DFT results

Q: What does DFT-LDA give for an indium substitutional on silicon (site 2 of 2) in NiSi3P4 in I-42m, no. 121 (sublattice concentration 1/12) (remark: doubtful: it includes the strain energy of another functional's geometry)?
A: The substitution energy is 0.72 eV.

Q: What does vdW-DF-C09 give for ordered Ge0.5Si0.5O2 in C222_1, no. 20?
A: The calculated widest gap near the Fermi level is 4.132 eV and the calculated gap between filled and empty levels is 4.132 eV.

Q: What does GGA-PBE give for a neutral tin vacancy (site 2 of 2) in tin nitride in P31c, no. 159 (28 atoms per supercell) (remark: doubtful: the moment doesn't fit the electron count, so bands are partly filled on this k-mesh)?
A: The net spin moment of the cell is 2.51 μB and the largest spin moment on one atom is 0.502 μB.

Q: What does rVV10 give for a freestanding sheet of ScGe2SbS5 in P3m1, no. 156 (1L nanosheet)?
A: The cleavage energy is 0.43 J/m².

Q: What does DFT-LDA give for the (11-20) surface of GaAlNP in P3m1 (3.5 Å film)?
A: The electron affinity is 3.37 eV.

Task: estimate the GGA-PBEsol result for a neutral Au vacancy (next to 9 Au and 3 Sn) in Au5Sn in R32 (24-atom cell, Au-rich) (remark: doubtful).
Answer: formation energy 0.37 eV

Task: estimate the GGA-PBEsol result for ordered NiSi0.75Ge0.25 in Pm, no. 6.
Answer: lattice constant a 5.181 Å, lattice constant b 3.358 Å, lattice constant c 5.585 Å and β of the conventional cell 90.07 °

Q: What does rVV10 give for InGaSSe in P-6m2, no. 187?
A: The formation energy is -0.58 eV per atom.

Experiment gives Bi2Se3 (R-3m) a band gap of 0.3 eV (rhombohedral, single crystal).
Task: estimate the HSE result for rhombohedral Bi2Se3 in R-3m.
Answer: calculated band gap 0.57 eV

Q: What does PET-MAD-S 1.6 (machine-learned potential) give for the (101) surface of BaCu2As2 in I4/mmm (3.9 Å film)?
A: The surface energy is 0.74 J/m².

Q: What does r²SCAN give for a neutral carbon-on-nitrogen antisite in Hf2CN in R-3m, no. 166 (28 atoms per supercell)?
A: The density of states within about 0.4 eV of the Fermi level is 0.202 states/eV per atom.

Q: What does PBE+D3 give for a silicon substitutional on phosphorus in CaZn2P2 in C2/m, no. 12 (doped with 25% silicon and biaxially strained by +1.5% in the (11-20) plane)?
A: The calculated gap between filled and empty levels is 0.000 eV.

Q: What does rSCAN give for Cu3TaSe3S in R3m, no. 160 (remark: doubtful: it includes the strain energy of another functional's geometry)?
A: The formation energy is -0.64 eV per atom.

Q: What does r²SCAN give for a neutral carbon self-interstitial in Hf5C4N in R-3m, no. 166 (30 atoms per supercell)?
A: The largest shift of a host atom is 0.608 Å.

Q: What does DFT-LDA give for a freestanding sheet of WSSe in R3m, no. 160 (2 monolayers)?
A: The cleavage energy is 0.24 J/m².

Experiment gives GaP (zincblende, F-43m) an electron affinity of 3.8 eV (298 K).
Task: estimate the r²SCAN+D3(BJ) result for the (10-10) surface of wurtzite gallium phosphide in P6_3mc, no. 186 (10.0 Å thick film).
Answer: electron affinity 3.77 eV

Task: estimate the r²SCAN result for Cr substituting for Re in Re2B in I4/mcm (1 in 16).
Answer: density of states within about 0.4 eV of the Fermi level 0.461 states/eV per atom

Q: What does GGA-PBEsol give for a (001) film of HfVGe (about 7 Å thick (on the ordered crystal's own axes), with Pb for the outermost Ge)?
A: The density of states within about 0.2 eV of the Fermi level is 1.179 states/eV per atom.

Q: What does GGA-PBEsol give for a neutral indium vacancy (site 3 of 3) in ordered In0.5Ga0.5As in P3m1, no. 156 (36-atom supercell, elemental reference states)?
A: The formation energy is 2.74 eV.

Task: estimate the GGA-PBEsol result for the (100) surface of K5Sr2Bi3 in I4/mmm (8.6 Å film).
Answer: mean distance to the nearest neighbour 3.480 Å, distance between the film's outermost nuclei 6.632 Å and shortest distance between two atoms 3.335 Å

Task: estimate the GW (G₀W₀@PBE) result for HfZr2TiO8 in C222, no. 21.
Answer: calculated band gap 4.79 eV

In the lab, InP (F-43m) shows a band gap of 1.35 eV (cubic (-43m)).
Task: estimate the GGA-PBEsol result for cubic indium phosphide in F-43m, no. 216.
Answer: calculated smallest direct gap 0.558 eV

As measured, Pd (fcc, Fm-3m) has a mean surface energy of 2.1 J/m².
Q: What does SevenNet-0 (machine-learned potential) give for the (001) surface of fcc palladium (3.9 Å thick film)?
A: The surface energy is 1.33 J/m².

Task: estimate the SCAN result for SnSi3Ge2C2 in Cm (remark: doubtful: it includes the strain energy of another functional's geometry).
Answer: formation energy 0.45 eV per atom